Rh migration by the vacancy mechanism in TaC [Fm-3m] (on Ta's site, paired with a vacancy of Ta) was studied in r2SCAN, where its Bader charge of Rh (at the transition state) equals 0.22 e, its magnetic moment of Rh (at the transition state) equals 0 μB, its relaxation volume (at the transition state) equals 5.6 Å³ and its shortest Rh-C distance (at the transition state) equals 2.00 Å.
Lu on Hf's site next to W on Hf's site in monoclinic HfO2 [P21/c] (charge +1) was studied in r2SCAN (remark: such values missed their lab check, which had only other elements), where its initial-state Hf 4f binding-energy shift from the perfect crystal (one atom 3.3 Å from the defect's centre) equals 0.39 eV, its initial-state Hf 4f binding-energy shift from the perfect crystal (one atom 4.4 Å from the defect's centre) equals 0.11 eV and its initial-state Hf 4f binding-energy shift from the perfect crystal (one atom 4.5 Å from the defect's centre) equals 0.03 eV.